DFT results

Task: estimate the LAK ΔSCF on r2SCAN geometries result for a Hf atom (bonded to 5 O at 2.00 to 2.14 Å and 1 F at 2.06 Å; bonded to the added F; 3.1 Å into the amorphous HfO2 from the electrode's outer plane) at interstitial F (2.5 Å into the amorphous HfO2 from the electrode's outer plane) in a stack of amorphous HfO2 sandwiched between TiN(001) electrodes with 5.2 additional O atoms/nm² (remark: atoms' shifts narrowly missed their lab check; one small model of the interface; the stack has a lower, rebuilt form; includes a wider rearrangement of the stack; atoms move off their sites; the frozen core made Hf's shifts 21% too large in test molecules).
Answer: ΔEB(Hf 4f) relative to the same atom in the defect-free system -0.23 eV

Task: estimate the r2SCAN ΔSCF on HSE06 geometries result for a Hf atom (bonded to 6 O at 1.90 to 2.64 Å; 2.5 Å from the defect's centre; 0.8 Å into the monoclinic HfO2 from the interface) at an O vacancy (charge +1; spin moment 1 μB; 2.6 Å into the monoclinic HfO2 from the interface) in a stack of monoclinic HfO2(001) on amorphous SiO2 (remark: atoms' shifts narrowly missed their lab check; one small model of the interface; the mean of any spin-split line; includes a move of the unpaired electrons, which photoemission may not show; the frozen core made Hf's shifts 21% too large in test molecules).
Answer: Hf 4f core-level shift relative to the mean binding energy inside the defect-free monoclinic HfO2 -0.10 eV